Simulation summary

With a mean-field microkinetic model on optB88-vdW//rev-vdW-DF2 (worse than guessing on published processes), we obtain for thermal ALD of RuAl on Al-terminated RuAl(100) from Ru(CO)5, then Al(CH3)3, then H2 (doses: 10 Pa for 2 s then 100 Pa for 10 s then 100 Pa for 10 s, with 5 s purges) (remark: this model missed its lab check; growth from the precursor alone may be false; the model has no sink for the precursor's carbon, so any that stays limits growth; growth, off the film's composition, with solid C favoured; the co-reactant alone keeps depositing its own metal) a net number of Al atoms deposited per unit area per cycle at 400 °C of 2.8 atoms/nm² and a net number of Ru atoms deposited per unit area per cycle at 400 °C of 0.34 atoms/nm².